formula; symmetry; case; theory; remark; result
O vacancy near the SiO2 interface on the polar faces of 4H-SiC (model 4); -; 3.3 Å into the amorphous SiO2 from interface 1, the Si face, (0001), of 4H-SiC against SiO2, total charge 0, reaction: Si-Si + a free H atom → Si• + H-Si, or a bridge of H; hybrid DFT (HSE06); "one path at one site in one model; may include a change elsewhere in the stack; not checked against measurements"; backward barrier 2.26 eV
cubic BN; -; substitutional carbon on the nitrogen site, total spin moment of 1 μB in the 0 charge state and 0 μB in the -1 charge state; DFT (r2SCAN); "from an extrapolated curve; such barriers missed their lab check, and real ones can be far lower"; "classical thermal barrier for hole capture from the 1D configuration-coordinate model, starting charge state -1 0.01 eV; ΔE_b for h⁺ capture (Marcus), initial charge state -1 0.00 eV"
orthorhombic TiSi; Pnma; rhenium diffusion by exchange with a vacancy, replacing titanium, paired with a titanium vacancy, with b < c < a; PBEsol on r2SCAN geometries; the same calculation in r2SCAN missed its lab check; diffusion activation energy at constant vacancy concentration 3.19 eV
β-Si3N4; -; defect pair of substitutional aluminum on the silicon site and substitutional carbon on the silicon site, total spin moment of 0 μB in the -1 charge state and 1 μB in the -2 charge state; DFT (r2SCAN); "the pair isn't bound at some charges; such barriers missed their lab check, and real ones can be far lower"; classical electron-capture energy barrier from the crossing of the configuration-coordinate curves, initial charge -1 0.16 eV